Simulation summary

- otherwise H-passivated Si(001)-2×1 surface, reaction SiH3Cl(g) → SiH3* + Cl* (dissociative adsorption) at neighbouring atoms of two dimers in one row (bare Si and bare Si), cell cross-section 2.36 nm² parallel to the surface: RPBE//r2SCAN+rVV10 (remark: not checked against measurements) adsorption energy before reaction (negative if bound) 0.23 eV, reaction energy (from the separated reactants to the product) -2.03 eV